According to r2SCAN, Zr2AlB2 in Cmmm has a volume-normalized absorption cross section of a small nanosphere in water (400–700 nm) of 12 μm²/μm³ and a volume-normalized absorption cross section of a small nanosphere in water (700–1350 nm) of 5.6 μm²/μm³.
According to r2SCAN+rVV10, La4P2TeS in P2/m has a volume-normalized absorption cross section of a small nanosphere in water (400–700 nm) of 8.3 μm²/μm³ and a volume-normalized absorption cross section of a small nanosphere in water (700–1350 nm) of 21 μm²/μm³.
At the r2SCAN level, FeZrBC in P4/nmm shows a volume-normalized absorption cross section of a small nanosphere in water (400–700 nm) of 16 μm²/μm³ and a volume-normalized absorption cross section of a small nanosphere in water (700–1350 nm) of 4.2 μm²/μm³.
At the r2SCAN level, Zn23Zr6Si in Fm-3m shows a volume-normalized absorption cross section of a small nanosphere in water (400–700 nm) of 11 μm²/μm³ and a volume-normalized absorption cross section of a small nanosphere in water (700–1350 nm) of 4.5 μm²/μm³.